Calculated properties

triclinic Ba$_2$Te$_2$SeS [P1] by mBEEF → atomic volume 37.8 Å3/atom
tetragonal Cs$_2$SnCl$_5$I [I4mm] by PBEsol+D3 → enthalpy of formation -1.66 eV/atom
tetragonal Ti$_5$W [P4/mmm] by DFT-r2SCAN → enthalpy of formation 0.10 eV/atom
orthorhombic BaPbZr$_2$O$_6$ [Imm2] by HSE06+BSE → real part of the complex refractive index at 589 nm with excitonic effects 2.409
rhombohedral CdAl$_4$As$_4$Se [R3m] by PET-OMat-S (machine-learned potential) → C44 28.98 GPa, Poisson's ratio (Hill) 0.269, isotropic aggregate V$_P$ 5.135 km s⁻¹, transverse wave speed c$_T$ in a polycrystalline solid 2.886 km s⁻¹, θ$_D$ from elastic constants 328.8 K
orthorhombic In$_5$NP$_3$As [Imm2] by SevenNet-l3i5 (machine-learned potential) → θ$_D$ from elastic constants 281.6 K
trigonal Ga$_4$P$_2$AsSb [P3m1] by GFN1-xTB (tight binding) → C44 23.06 GPa, Poisson's ratio (Hill) 0.307, Vickers hardness H$_V$ from an empirical formula 4.179 GPa, isotropic aggregate V$_P$ 4.652 km s⁻¹, transverse wave speed c$_T$ in a polycrystalline solid 2.457 km s⁻¹, θ$_D$ from elastic constants 282.2 K
TeO2 [C2/c] by AFQMC → cohesive energy per atom 3.614 eV/atom [observed: TeO2 (P41212): cohesive energy 241.8 kcal/mol]